[r²SCAN] triclinic Pd16SbP5 (space group No. 2): Pd 4d contribution to N(EF) in states per eV per Pd atom = 0.28, Sb 5s contribution to N(EF) in states per eV per Sb atom = 0.075, Sb 5p contribution to N(EF) in states per eV per Sb atom = 0.46, P 3p contribution to N(EF) in states per eV per P atom = 0.43
[r²SCAN] Mg4Pd2Cu (space group R-3m): Pd 4d contribution to N(EF) in states per eV per Pd atom = 0.11, Cu 3d contribution to N(EF) in states per eV per Cu atom = 0.051
[r²SCAN] tetragonal MgVPd4 (space group No. 123): V 3d contribution to N(EF) in states per eV per V atom = 1.71, Pd 4d contribution to N(EF) in states per eV per Pd atom = 0.43
[r2SCAN+rVV10] orthorhombic AsTe5 (space group No. 65): As 4s contribution to N(EF) in states per eV per As atom = 0.056, As 4p contribution to N(EF) in states per eV per As atom = 0.22, Te 5s contribution to N(EF) in states per eV per Te atom = 0.029, Te 5p contribution to N(EF) in states per eV per Te atom = 0.49